According to RPBE, Ir-vacancy-assisted migration of Ir-site Ge in face-centered cubic iridium (path: the lowest for long-range travel) (remark: the same calculation in PBEsol missed its lab check) has a ΔV$_{m}$ (> 0 if the migration barrier rises under compression) of 2.8 Å³, a lowest slope of migration energy vs. tensile biaxial strain in the (111) plane among hop orientations of -153 meV/%, a highest slope of migration energy vs. tensile biaxial strain in the (111) plane among hop orientations of -29 meV/%, a (∂E$_{m}$/∂ε)_min over orientations, uniaxial stress along [100], tension positive of -112 meV/% and a max. dE_m/dε over orientations (uniaxial stress ∥ [100], tensile ε > 0) of 17 meV/%. According to RPBE, Ge migration by the vacancy mechanism in theta-TaN (space group P-6m2) (path: the lowest for long-range travel within one plane, on Ta's site, paired with a vacancy of Ta) (remark: a rival form or path lies close; not checked against measurements) has a ΔV$_{m}$ (> 0 if the migration barrier rises under compression) of 3.9 Å³, a biaxial strain sensitivity of the activation energy for migration, (001) plane, tension positive of -131 meV/%, a (∂E$_{m}$/∂ε)_min over orientations, uniaxial stress along [100], tension positive of -69 meV/% and a max. dE_m/dε over orientations (uniaxial stress ∥ [100], tensile ε > 0) of -1 meV/%. At the HSE06 level, Zn-vacancy-assisted migration of Zn-site Ni in zincite (zinc oxide) (path: the lowest for long-range travel within one plane, charge -2) (remark: a rival form or path lies close; not checked against measurements) shows a ΔV$_{m}$ (> 0 if the migration barrier rises under compression) of -5.7 Å³. According to r2SCAN, In-vacancy-assisted migration of In-site Si in cubic indium phosphide (space group #216) (path: the lowest for long-range travel, charge -2) (remark: this method missed its lab check) has a ΔV$_{m}$ (> 0 if the migration barrier rises under compression) of -2.8 Å³, a lowest slope of migration energy vs. tensile biaxial strain in the (001) plane among hop orientations of -51 meV/%, a highest slope of migration energy vs. tensile biaxial strain in the (001) plane among hop orientations of 134 meV/%, a (∂E$_{m}$/∂ε)_min over orientations, uniaxial stress along [110], tension positive of -25 meV/% and a max. dE_m/dε over orientations (uniaxial stress ∥ [110], tensile ε > 0) of 70 meV/%. At the r2SCAN level, H hopping between interstitial positions in w-aluminum nitride (path: the lowest for long-range travel within one plane, charge +1) (remark: a rival form or path lies close; not checked against measurements) shows a ΔV$_{m}$ (> 0 if the migration barrier rises under compression) of -3.8 Å³, a biaxial strain sensitivity of the activation energy for migration, (001) plane, tension positive of 113 meV/%, a (∂E$_{m}$/∂ε)_min over orientations, uniaxial stress along [100], tension positive of 7 meV/% and a max. dE_m/dε over orientations (uniaxial stress ∥ [100], tensile ε > 0) of 107 meV/%. At the PBEsol level, O hopping between interstitial positions in fcc aluminum (path: the lowest for long-range travel) (remark: this method missed its lab check) shows a ΔV$_{m}$ (> 0 if the migration barrier rises under compression) of 2.1 Å³, a lowest slope of migration energy vs. tensile biaxial strain in the (111) plane among hop orientations of -18 meV/%, a highest slope of migration energy vs. tensile biaxial strain in the (111) plane among hop orientations of -6 meV/%, a (∂E$_{m}$/∂ε)_min over orientations, uniaxial stress along [100], tension positive of -19 meV/% and a max. dE_m/dε over orientations (uniaxial stress ∥ [100], tensile ε > 0) of 28 meV/%. At the HSE06 level, P hopping between interstitial positions in 4H-silicon carbide (path: the lowest for long-range travel within one plane, charge +3) (remark: a rival form or path lies close; not checked against measurements) shows a ΔV$_{m}$ (> 0 if the migration barrier rises under compression) of -11.3 Å³, a biaxial strain sensitivity of the activation energy for migration, (001) plane, tension positive of 280 meV/%, a (∂E$_{m}$/∂ε)_min over orientations, uniaxial stress along [100], tension positive of 89 meV/% and a max. dE_m/dε over orientations (uniaxial stress ∥ [100], tensile ε > 0) of 150 meV/%. According to r2SCAN, As hopping between interstitial positions in InGaZnO$_{4}$ (IGZO) (space group #10) (with its cations ordered, path: the lowest for long-range travel along one line, charge +3) (remark: a rival form or path lies close; not checked against measurements) has a ΔV$_{m}$ (> 0 if the migration barrier rises under compression) of 0.4 Å³, a biaxial strain sensitivity of the activation energy for migration, (001) plane, tension positive of -159 meV/% and a strain derivative of the migration barrier for uniaxial stress along [100] (tensile strain positive) of -65 meV/%. According to r2SCAN, F migration by the interstitial mechanism in MnP-type NiSi (space group Pnma) (path: the lowest for long-range travel along one line) (remark: a rival form or path lies close; not checked against measurements) has a ΔV$_{m}$ (> 0 if the migration barrier rises under compression) of -2.6 Å³, a biaxial strain sensitivity of the activation energy for migration, (001) plane, tension positive of 14 meV/% and a strain derivative of the migration barrier for uniaxial stress along [100] (tensile strain positive) of 18 meV/%. At the PBEsol level, N migration by the vacancy mechanism in wurtzite BeO (space group P63mc) (path: the lowest for long-range travel within one plane, on O's site, paired with a vacancy of O, charge +1) (remark: a rival form or path lies close; not checked against measurements) shows a ΔV$_{m}$ (> 0 if the migration barrier rises under compression) of 0.8 Å³, a biaxial strain sensitivity of the activation energy for migration, (001) plane, tension positive of 25 meV/%, a (∂E$_{m}$/∂ε)_min over orientations, uniaxial stress along [100], tension positive of -35 meV/% and a max. dE_m/dε over orientations (uniaxial stress ∥ [100], tensile ε > 0) of 99 meV/%. According to r2SCAN, Ag hopping between interstitial positions in HfZrO$_{4}$ (HZO) (space group #7) (an ordered alloy, path: the lowest for long-range travel along one line, charge +2) (remark: a rival form or path lies close; not checked against measurements) has a ΔV$_{m}$ (> 0 if the migration barrier rises under compression) of 3.9 Å³. According to RPBE, Co-vacancy-assisted migration of Co-site Nb in alpha-cobalt (path: the lowest for long-range travel) (remark: a rival form or path lies close; this method missed its lab check) has a ΔV$_{m}$ (> 0 if the migration barrier rises under compression) of 2.8 Å³, a biaxial strain sensitivity of the activation energy for migration, (001) plane, tension positive of -28 meV/%, a (∂E$_{m}$/∂ε)_min over orientations, uniaxial stress along [100], tension positive of -46 meV/% and a max. dE_m/dε over orientations (uniaxial stress ∥ [100], tensile ε > 0) of 50 meV/%. At the PBEsol level, He migration by the interstitial mechanism in diamond-cubic Ge (space group Fd-3m) (path: the lowest for long-range travel, charge 0) (remark: the same calculation in r2SCAN missed its lab check) shows a ΔV$_{m}$ (> 0 if the migration barrier rises under compression) of 2.6 Å³, a biaxial strain sensitivity of the activation energy for migration, (001) plane, tension positive of -13 meV/%, a (∂E$_{m}$/∂ε)_min over orientations, uniaxial stress along [110], tension positive of -22 meV/% and a max. dE_m/dε over orientations (uniaxial stress ∥ [110], tensile ε > 0) of 10 meV/%. According to HSE06, Mg-vacancy-assisted migration of Mg-site Ni in MgO (magnesium oxide) (space group #225) (path: the lowest for long-range travel, charge -2) (remark: a rival form or path lies close; not checked against measurements) has a ΔV$_{m}$ (> 0 if the migration barrier rises under compression) of 5.4 Å³. At the r2SCAN level, As hopping between interstitial positions in alpha-quartz silica (space group #154) (path: the lowest for long-range travel along one line, charge -1) (remark: a rival form or path lies close; depends on the cell's size; not checked against measurements) shows a ΔV$_{m}$ (> 0 if the migration barrier rises under compression) of 0.2 Å³, a biaxial strain sensitivity of the activation energy for migration, (001) plane, tension positive of -46 meV/%, a (∂E$_{m}$/∂ε)_min over orientations, uniaxial stress along [100], tension positive of -110 meV/% and a max. dE_m/dε over orientations (uniaxial stress ∥ [100], tensile ε > 0) of 31 meV/%. At the PBEsol level, Ga-vacancy-assisted migration of Ga-site Al in zinc-blende gallium phosphide (space group #216) (path: the lowest for long-range travel, charge -3) (remark: a rival form or path lies close; not checked against measurements) shows a ΔV$_{m}$ (> 0 if the migration barrier rises under compression) of 1.0 Å³, a lowest slope of migration energy vs. tensile biaxial strain in the (001) plane among hop orientations of -49 meV/%, a highest slope of migration energy vs. tensile biaxial strain in the (001) plane among hop orientations of 79 meV/%, a (∂E$_{m}$/∂ε)_min over orientations, uniaxial stress along [110], tension positive of -25 meV/% and a max. dE_m/dε over orientations (uniaxial stress ∥ [110], tensile ε > 0) of 55 meV/%. At the r2SCAN level, Ti-vacancy-assisted migration of Ti-site In in rock-salt titanium nitride (path: the lowest for long-range travel) (remark: a rival form or path lies close; not checked against measurements) shows a ΔV$_{m}$ (> 0 if the migration barrier rises under compression) of 6.8 Å³, a lowest slope of migration energy vs. tensile biaxial strain in the (001) plane among hop orientations of -284 meV/%, a highest slope of migration energy vs. tensile biaxial strain in the (001) plane among hop orientations of -153 meV/%, a (∂E$_{m}$/∂ε)_min over orientations, uniaxial stress along [100], tension positive of -116 meV/% and a max. dE_m/dε over orientations (uniaxial stress ∥ [100], tensile ε > 0) of -9 meV/%. According to RPBE, B hopping between interstitial positions in fcc platinum (path: the lowest for long-range travel) (remark: the same calculation in PBEsol missed its lab check) has a ΔV$_{m}$ (> 0 if the migration barrier rises under compression) of 2.9 Å³, a lowest slope of migration energy vs. tensile biaxial strain in the (111) plane among hop orientations of -225 meV/%, a highest slope of migration energy vs. tensile biaxial strain in the (111) plane among hop orientations of 34 meV/% and a strain derivative of the migration barrier for uniaxial stress along [100] (tensile strain positive) of -7 meV/%. According to RPBE, Mo-vacancy-assisted migration of Mo-site Ta in body-centered cubic molybdenum (path: the lowest for long-range travel) (remark: a rival form or path lies close; the same calculation in PBEsol missed its lab check) has a ΔV$_{m}$ (> 0 if the migration barrier rises under compression) of 0.3 Å³, a lowest slope of migration energy vs. tensile biaxial strain in the (110) plane among hop orientations of -48 meV/%, a highest slope of migration energy vs. tensile biaxial strain in the (110) plane among hop orientations of 41 meV/%, a (∂E$_{m}$/∂ε)_min over orientations, uniaxial stress along [100], tension positive of -3 meV/% and a max. dE_m/dε over orientations (uniaxial stress ∥ [100], tensile ε > 0) of -1 meV/%. According to HSE06, Ge migration by the vacancy mechanism in diamond cubic Si (space group Fd-3m) (path: the lowest for long-range travel, on Si's site, paired with a vacancy of Si, charge 0) (remark: a rival form or path lies close; the same calculation in r2SCAN missed its lab check) has a ΔV$_{m}$ (> 0 if the migration barrier rises under compression) of -3.0 Å³, a biaxial strain sensitivity of the activation energy for migration, (001) plane, tension positive of 23 meV/%, a (∂E$_{m}$/∂ε)_min over orientations, uniaxial stress along [110], tension positive of -54 meV/% and a max. dE_m/dε over orientations (uniaxial stress ∥ [110], tensile ε > 0) of 75 meV/%. According to PBEsol, Co hopping between interstitial positions in m-hafnium oxide (path: the lowest for long-range travel within one plane, charge 0) (remark: a rival form or path lies close; not checked against measurements) has a ΔV$_{m}$ (> 0 if the migration barrier rises under compression) of 8.0 Å³. At the PBEsol level, As migration by the vacancy mechanism in C (space group Fd-3m) (path: the lowest for long-range travel, on C's site, paired with a vacancy of C, charge -1) (remark: depends on the cell's size; a rival form or path lies close; the same calculation in r2SCAN missed its lab check) shows a ΔV$_{m}$ (> 0 if the migration barrier rises under compression) of 4.9 Å³, a lowest slope of migration energy vs. tensile biaxial strain in the (001) plane among hop orientations of -424 meV/%, a highest slope of migration energy vs. tensile biaxial strain in the (001) plane among hop orientations of 135 meV/%, a (∂E$_{m}$/∂ε)_min over orientations, uniaxial stress along [110], tension positive of -270 meV/% and a max. dE_m/dε over orientations (uniaxial stress ∥ [110], tensile ε > 0) of 317 meV/%. According to PBEsol, Ge hopping between interstitial positions in beta-gallium oxide (space group #12) (path: the lowest for long-range travel along one line, charge +2) (remark: a rival form or path lies close; not checked against measurements) has a ΔV$_{m}$ (> 0 if the migration barrier rises under compression) of -2.3 Å³, a biaxial strain sensitivity of the activation energy for migration, (001) plane, tension positive of 49 meV/% and a strain derivative of the migration barrier for uniaxial stress along [100] (tensile strain positive) of -12 meV/%. According to PBEsol, W-vacancy-assisted migration of W-site Co in W (tungsten) (space group #229) (path: the lowest for long-range travel) (remark: this method missed its lab check) has a ΔV$_{m}$ (> 0 if the migration barrier rises under compression) of -0.3 Å³, a lowest slope of migration energy vs. tensile biaxial strain in the (110) plane among hop orientations of -57 meV/%, a highest slope of migration energy vs. tensile biaxial strain in the (110) plane among hop orientations of 59 meV/%, a (∂E$_{m}$/∂ε)_min over orientations, uniaxial stress along [100], tension positive of -6 meV/% and a max. dE_m/dε over orientations (uniaxial stress ∥ [100], tensile ε > 0) of 7 meV/%.